Computed values

formula; space group; system; method; computed widest gap near the Fermi level [eV]; computed gap between filled and empty levels [eV]
In5AlP4As2; Cm; N-on-P substitution (site 2 of 3), on 1 of 12 sublattice sites; HSE06; 1.107; 1.107